{"formula": "2H-AlN", "xc": "PBEsol+D3(BJ)", "me* [m0]": 0.30}
{"formula": "rock-salt MgS", "sg": "Fm-3m", "case": "biaxially strained by +1% in the (001) plane", "xc": "RPBE", "me* [m0]": 0.36}
{"formula": "TaKO3", "sg": "Pm-3m", "case": "biaxially strained by -3.6% in the (001) plane", "xc": "DFT (r2SCAN)", "me* [m0]": 0.40, "experiment": "unstrained TaKO3 (perovskite, Pm-3m): electron mass 0.8 m_e (density-of-states, Seebeck coefficient)"}
{"formula": "ordered Sc0.5In0.5N", "sg": "R3m", "case": "under 10 GPa pressure", "xc": "r2SCAN+rVV10", "me* [m0]": 0.23}